Calculated properties

* 4H-SiC, magnesium-boron pair (MgSi–BSi), kk configuration on Si sites, total magnetic moment 2 μ_B for q = -1 and 1 μ_B for q = -2: DD-r2SCAN (remark: the spin is unsure; from an extrapolated curve; such barriers missed their lab check, and real ones can be far lower) classical capture barrier from the configuration-coordinate curves (electron capture at charge -1) 2.35 eV, classical capture barrier from the configuration-coordinate curves (hole capture at charge -2) 0.76 eV
* monoclinic HfO2, tantalum-nitrogen pair (TaHf–NO), at the O site with 3 Hf neighbors (average distance 2.08 Å), spin moment 1 μB in the +3 charge state and 0 μB in the +2 charge state, with the +3 charge state in a metastable structure: r2SCAN (remark: one charge is never the lowest (negative U); the pair isn't bound at some charges; such barriers missed their lab check, and real ones can be far lower) classical capture barrier from the configuration-coordinate curves (electron capture at charge +3) 1.84 eV
* cubic In2O3, silver substituting for indium (AgIn), In site, CN = 6 (O), d_avg = 2.19 Å, M = 0 μB (q = 0), 1 μB (q = -1): DD-r2SCAN (remark: such barriers missed their lab check, and real ones can be far lower) classical capture barrier from the configuration-coordinate curves (electron capture at charge 0) 0.01 eV, Marcus capture barrier (electron capture at charge 0) 0.01 eV
* wurtzite GaN (space group P63mc, #186), zinc-aluminum pair (ZnGa–AlGa), total magnetic moment 1 μB for q = 0 and 0 μB for q = -1: DD-r2SCAN (remark: from an extrapolated curve; such barriers missed their lab check, and real ones can be far lower) classical capture barrier from the configuration-coordinate curves (hole capture at charge -1) 0.01 eV, Marcus capture barrier (hole capture at charge -1) 0.00 eV
* α-Al2O3, sodium substituting for aluminum (NaAl), total magnetic moment 2 μB for q = 0 and 1 μB for q = -1: DD-r2SCAN (remark: from an extrapolated curve; such barriers missed their lab check, and real ones can be far lower) classical capture barrier from the configuration-coordinate curves (hole capture at charge -1) 0.11 eV
* beta-Si3N4, vacancy-hafnium pair (VN–HfSi), at the N site with 3 Si neighbors (average distance 1.74 Å), spin moment 0 μB in the -1 charge state and 1 μB in the -2 charge state, with the -1 charge state in a metastable structure: HSE06 (remark: such barriers missed their lab check, and real ones can be far lower) classical capture barrier from the configuration-coordinate curves (electron capture at charge -1) 0.12 eV, Marcus capture barrier (electron capture at charge -1) 0.11 eV
* monoclinic Ga2O3, molybdenum substituting for gallium (MoGa), Ga site, CN = 6 (O), d_avg = 2.00 Å, M = 2 μB (q = +1), 3 μB (q = 0): HSE06 (remark: the host also self-traps holes; from an extrapolated curve; such barriers missed their lab check, and real ones can be far lower) classical capture barrier from the configuration-coordinate curves (hole capture at charge 0) 1.27 eV
* baddeleyite (ZrO2), carbon substituting for oxygen (CO), O site, CN = 4 (Zr), d_avg = 2.21 Å, M = 1 μB (q = -1), 0 μB (q = -2): DD-r2SCAN (remark: one charge is never the lowest (negative U); the host also self-traps holes; from an extrapolated curve; such barriers missed their lab check, and real ones can be far lower) classical capture barrier from the configuration-coordinate curves (hole capture at charge -2) 1.61 eV